We ran r2SCAN with HSE06's shift on melt-quenched amorphous Zr–Ta–Ti–Al–O (16.5 at.% Zr, 6.3 at.% Ta, 5.6 at.% Ti, 4.6 at.% Al and 66.9 at.% O) (remark: a learned potential made the glass) and found that its computed Tauc-plot optical bandgap is 4.48 eV and its index of refraction at 633 nm is 2.141.
We ran r2SCAN+rVV10 on melt-quenched amorphous Si–Ba–Mg–O (22.8 at.% Si, 10.8 at.% Ba, 5 at.% Mg and 61.4 at.% O) (remark: a learned potential made the glass) and found that its mass density is 3.570 g/cm3, its E is 55.6 GPa, its cation coordination number (mean) is 5.05, its average bond length is 2.160 Å and its energy of formation ΔE_f is -3.11 eV atom⁻¹.
We ran r2SCAN with HSE06's shift on amorphous Pb40Bi35Ga25 oxide (remark: a learned potential made the glass) and found that its computed Tauc-plot optical bandgap is 3.06 eV and its index of refraction at 633 nm is 2.326.
We ran r2SCAN with HSE06's shift on melt-quenched amorphous Sn–Zn–Ge–O (22.2 at.% Sn, 9.1 at.% Zn, 5.1 at.% Ge and 63.6 at.% O) (remark: a learned potential made the glass) and found that its index of refraction at 633 nm is 2.045.
When melt-quenched amorphous Al–Lu–Zr–O–N (22.2 at.% Al, 17.9 at.% Lu, 3.5 at.% Zr, 35 at.% O and 21.4 at.% N) is calculated with r2SCAN with HSE06's shift (remark: a learned potential made the glass), the computed Tauc-plot optical bandgap is 4.06 eV and the index of refraction at 633 nm is 2.066.
When melt-quenched amorphous Ga–Ge–W–Mg–O (23.9 at.% Ga, 5.9 at.% Ge, 4.4 at.% W, 2.6 at.% Mg and 63.3 at.% O) is calculated with r²SCAN (remark: a learned potential made the glass), the static k value is 9.87.
When amorphous Ge30Se40S30 is calculated with r2SCAN+rVV10 (remark: a learned potential made the glass), the mass density is 3.413 g/cm3, the E is 12.7 GPa, the average coordination number is 2.60, the average bond length is 2.309 Å and the energy of formation ΔE_f is -0.214 eV atom⁻¹.
We ran r2SCAN with HSE06's shift on amorphous Ge11Ag6Te60Se23 (remark: a learned potential made the glass) and found that its index of refraction at 1550 nm is 4.293.
We ran r2SCAN+rVV10 on amorphous Sn76Zn13Ge11 oxide (remark: a learned potential made the glass) and found that its mass density is 6.309 g/cm3, its E is 124 GPa, its cation coordination number (mean) is 5.61, its average bond length is 2.040 Å and its energy of formation ΔE_f is -1.72 eV atom⁻¹.
We ran r2SCAN+rVV10 on melt-quenched amorphous Ti–Nb–O (16.4 at.% Ti, 14.5 at.% Nb and 69.1 at.% O) (remark: a learned potential made the glass) and found that its mass density is 4.248 g/cm3, its E is 94.0 GPa, its cation coordination number (mean) is 5.69, its average bond length is 1.956 Å and its energy of formation ΔE_f is -3.06 eV atom⁻¹.
We ran r2SCAN+rVV10 on amorphous Zn46Sn23Ge17W14 oxide (remark: a learned potential made the glass) and found that its mass density is 5.893 g/cm3, its E is 84.3 GPa, its cation coordination number (mean) is 4.86, its average bond length is 1.956 Å and its energy of formation ΔE_f is -1.79 eV atom⁻¹.
When melt-quenched amorphous Si–La–Mg–O–N (29.6 at.% Si, 6.8 at.% La, 5.9 at.% Mg, 22.5 at.% O and 35.2 at.% N) is calculated with r2SCAN with HSE06's shift (remark: a learned potential made the glass), the index of refraction at 633 nm is 1.959.
We ran r2SCAN+rVV10 on melt-quenched amorphous In–Zn–Sn–Zr–O (20.8 at.% In, 14.6 at.% Zn, 4.2 at.% Sn, 2.1 at.% Zr and 58.3 at.% O) (remark: a learned potential made the glass) and found that its mass density is 6.414 g/cm3, its E is 108 GPa, its cation coordination number (mean) is 5.21, its average bond length is 2.096 Å and its energy of formation ΔE_f is -1.82 eV atom⁻¹.
We ran r2SCAN with HSE06's shift on melt-quenched amorphous InGeTe3 (remark: a learned potential made the glass) and found that its index of refraction at 1550 nm is 4.115.
When melt-quenched amorphous Si–Al–O (25.5 at.% Si, 9.4 at.% Al and 65.1 at.% O) is calculated with a learned potential, the mass density is 2.299 g/cm3, the number density (ρ_N) is 68.85 atoms/nm³ and the mean coordination number (CN) of cations is 4.042.
We ran r²SCAN on amorphous Hf55Al23Si22 oxynitride with 28% N (remark: a learned potential made the glass) and found that its static k value is 14.9.
When melt-quenched amorphous GeAsTeSe (atomic ratio Ge:As:Te:Se = 18:41:27.5:13.5) is calculated with r2SCAN+D3 (remark: a learned potential made the glass), the per-atom formation energy is 0.0456 eV atom⁻¹.
We ran r2SCAN+rVV10 on melt-quenched amorphous GeSbTeSe (atomic ratio Ge:Sb:Te:Se = 25:34:7:34) (remark: a learned potential made the glass) and found that its mass density is 5.368 g/cm3, its E is 29.2 GPa, its average coordination number is 2.95, its average bond length is 2.645 Å and its energy of formation ΔE_f is -0.0461 eV atom⁻¹.
When melt-quenched amorphous SiAsTe (atomic ratio Si:As:Te = 26:43:31) is calculated with r²SCAN (remark: a learned potential made the glass), the static k value is 12.9.
When melt-quenched amorphous Si–Y–B–O–N (22.3 at.% Si, 16.3 at.% Y, 2 at.% B, 33.8 at.% O and 25.5 at.% N) is calculated with r2SCAN with HSE06's shift (remark: a learned potential made the glass), the computed Tauc-plot optical bandgap is 4.32 eV and the index of refraction at 633 nm is 1.940.
We ran r2SCAN+rVV10 on amorphous Si55Al32La13 oxynitride with 14% N (remark: a learned potential made the glass) and found that its mass density is 3.322 g/cm3, its E is 103 GPa, its cation coordination number (mean) is 4.56, its average bond length is 1.896 Å and its energy of formation ΔE_f is -2.84 eV atom⁻¹.
We ran r2SCAN+rVV10 on melt-quenched amorphous Al–Zr–O (23.5 at.% Al, 13.8 at.% Zr and 62.8 at.% O) (remark: a learned potential made the glass) and found that its mass density is 4.220 g/cm3, its E is 151 GPa, its cation coordination number (mean) is 5.33, its average bond length is 1.955 Å and its energy of formation ΔE_f is -3.39 eV atom⁻¹.
When melt-quenched amorphous Al–B–Si–O–N (27 at.% Al, 8.7 at.% B, 7.9 at.% Si, 30.4 at.% O and 25.9 at.% N) is calculated with r2SCAN+rVV10 (remark: a learned potential made the glass), the mass density is 2.949 g/cm3, the E is 182 GPa, the cation coordination number (mean) is 4.04, the average bond length is 1.765 Å and the energy of formation ΔE_f is -2.13 eV atom⁻¹.
We ran r2SCAN+rVV10 on melt-quenched amorphous Hf–Al–Ti–O (13.1 at.% Hf, 11.6 at.% Al, 10.6 at.% Ti and 64.7 at.% O) (remark: a learned potential made the glass) and found that its mass density is 6.186 g/cm3, its E is 152 GPa, its cation coordination number (mean) is 5.79, its average bond length is 1.989 Å and its energy of formation ΔE_f is -3.44 eV atom⁻¹.